{"formula": "(100) tetragonal LaPdAuSn2 surface", "sg": "P4/nmm", "case": "6.9 Å film", "xc": "HSE06", "remark": "doubtful: it includes the strain energy of another functional's geometry", "surface energy σ [J m-2]": 1.0}
{"formula": "NiAl", "sg": "I41/amd", "xc": "SOGGA", "DOS near EF (about ±0.4 eV) [states/eV per atom]": 0.279}
{"formula": "GeSbTe3", "case": "As substituting for Ge in a sheet, 14.3% As", "xc": "HLE17", "remark": "doubtful: the run may have ended in a false, metastable or unconverged electronic or spin state", "work function φ [eV]": 6.2}
{"formula": "Ru2GeSn", "sg": "P4/mmm", "case": "(110) surface, 8.7 Å film", "xc": "PBEsol", "surface energy σ [J m-2]": 1.4}
{"formula": "monoclinic PbCdSn2S4", "sg": "C2/m", "xc": "PBEsol", "remark": "doubtful: the gap is so narrow that the bands may be inverted", "conduction-band effective mass [m₀]": 0.25}
{"formula": "MoSeTe", "sg": "P-3m1", "xc": "M06", "calculated largest energy gap near the Fermi level [eV]": 1.510, "calculated HOMO-LUMO gap [eV]": 1.510}
{"formula": "Rb2PoCl6", "sg": "I4/m", "xc": "PBEsol", "modulus of rigidity (Hill average) [GPa]": 3.52, "VRH Young's modulus [GPa]": 9.46, "second-order elastic constant C11 [GPa]": 18.01, "second-order elastic constant C12 [GPa]": 5.62, "second-order elastic constant C13 [GPa]": 7.32}
{"formula": "orthorhombic BaSrPbF6", "sg": "Imm2", "xc": "r2SCAN", "bulk modulus K [GPa]": 71}
{"formula": "tetragonal HfGaAl2", "sg": "I4/mmm", "case": "neutral Hf on the Al site (Hf_Al), 36-atom cell", "xc": "r2SCAN", "DOS near EF (about ±0.4 eV) [states/eV per atom]": 0.311}
{"formula": "tetragonal Pd3Al", "sg": "I4/mcm", "case": "Al-site Sn (Sn_Al), 1 in 8", "xc": "PET-OMat-S (machine-learned potential)", "substitutional energy [eV]": 0.7}
{"formula": "orthorhombic Ga2BN2P", "sg": "Imm2", "xc": "MVS", "hole eff. mass (directional harmonic avg.) [m₀]": 0.356}
{"formula": "Na2PdH6", "sg": "Fm-3m", "xc": "PET-OMat-S (machine-learned potential)", "lowest optical phonon frequency at Γ (imaginary shown as negative) [1/cm]": 131.9}
{"formula": "Ga6PAs5", "sg": "P-4m2", "case": "neutral Ga vacancy (site 3 of 3), 24-atom cell", "xc": "OFR2", "calculated largest energy gap near the Fermi level [eV]": 0.794, "calculated HOMO-LUMO gap [eV]": 0.000}
{"formula": "tetragonal Rb2SrCdAs2", "sg": "P-4m2", "case": "Cd-site Ga (Ga_Cd), 1 in 4", "xc": "r2SCAN", "substitutional energy [eV]": 0.8}
{"formula": "(010) orthorhombic Fe2GeO5 surface", "sg": "Cmcm", "case": "9.8 Å film", "xc": "r2SCAN", "DOS near EF (about ±0.2 eV) [states/eV per atom]": 0.116, "spin polarization P close to the Fermi level [%]": -14.27, "maximum atom-resolved spin moment [μ_B]": 3.943}
{"formula": "orthorhombic CrFeIr2", "sg": "Pmm2", "xc": "OFR2", "DOS near EF (about ±0.4 eV) [states/eV per atom]": 0.955}
{"formula": "hexagonal BeLa3CrS7", "sg": "P63", "case": "neutral S vacancy defect (Vac_S) (site 1 of 3), 24-atom cell, from the pure elements", "xc": "r2SCAN", "remark": "not the ground state", "defect formation enthalpy ΔHf [eV]": 3.8}
{"formula": "(11-20) rhombohedral CdInPSe surface", "sg": "R3m", "case": "8.4 Å film", "xc": "r2SCAN+D4", "VBM depth below vacuum [eV]": 5.7}
{"formula": "rhombohedral Zn3Al3Ga2", "sg": "R-3m", "xc": "BEEF-vdW", "formation enthalpy [eV atom⁻¹]": 0.1}
{"formula": "cubic Laves phase GdNi2", "case": "Gd-site Ca (Ca_Gd), 12.5% Ca", "xc": "PBEsol", "lattice parameter a [angstrom]": 7.076, "average distance from the dopant site to its 16 nearest neighbors [angstrom]": 2.972, "relative variation of the volume per atom [%]": -0.047}
{"formula": "SrPtSbAs", "sg": "Amm2", "xc": "r2SCAN", "avg. distance from Sb to its 3 NNs [angstrom]": 2.683}
{"formula": "cubic VMo3", "sg": "Fm-3m", "case": "vanadium-site Ti (Ti_V), 1 in 8", "xc": "HSE06", "DOS near EF (about ±0.4 eV) [states/eV per atom]": 0.425}
{"formula": "monoclinic YLu7C3N", "sg": "Cm", "xc": "r2SCAN", "volumetric mass density [g/cm^3]": 9.312, "mean nearest-neighbour distance [angstrom]": 2.394, "lattice parameter a [angstrom]": 12.06, "b-axis length [angstrom]": 6.958, "cell parameter along the c axis [angstrom]": 7.051, "β (conventional cell) [°]": 124.7}
{"formula": "monoclinic RuSbS", "sg": "P21", "xc": "AK13", "hole eff. mass (directional harmonic avg.) [m₀]": 0.713}
{"formula": "monoclinic PtS2Cl2", "sg": "C2/m", "xc": "HSE06+D3", "average volume per atom [Å^3/atom]": 21}
{"formula": "tetragonal Ca5SbP2", "sg": "I4/mcm", "case": "neutral Ca self-interstitial (Ca_i), 32-atom cell", "xc": "HSE06", "DOS near EF (about ±0.4 eV) [states/eV per atom]": 0.188}
{"formula": "cubic LiZrAu4", "sg": "F-43m", "xc": "r2SCAN", "average volume per atom [Å^3/atom]": 19}
{"formula": "orthorhombic Ba2HgSbBi", "sg": "Cmc21", "xc": "HISS", "calculated Eg [eV]": 0.4}
{"formula": "CoPSe", "sg": "Pca21", "xc": "PBEsol", "elastic-constant Debye temperature TD [K]": 577.5}
{"formula": "monoclinic Y4N2Br5Cl", "sg": "Cm", "xc": "SevenNet-l3i5+D3(BJ) (machine-learned potential)", "modulus of rigidity (Hill average) [GPa]": 15.67, "VRH Young's modulus [GPa]": 39.03, "highest zone-center phonon frequency of the computed cell [1/cm]": 564.2, "enthalpy of mixing ΔH_mix from the C2/m end members Y2NCl3 and Y2NBr3 [meV/atom]": -3.586, "ν (Hill average)": 0.246, "longitudinal sound velocity vl (polycrystalline) [km/s]": 3.175}
{"formula": "monoclinic Ba2Ta2O7", "sg": "C2/m", "case": "neutral O vacancy defect (Vac_O) (site 3 of 3), 33-atom cell", "xc": "DD-RSH-CAM", "calculated HOMO-LUMO gap [eV]": 4.006}
{"formula": "Ca7Pd2Au2", "sg": "Imm2", "case": "(010) surface, 22.9 Å film", "xc": "r2SCAN", "DOS near EF (about ±0.2 eV) [states/eV per atom]": 0.523}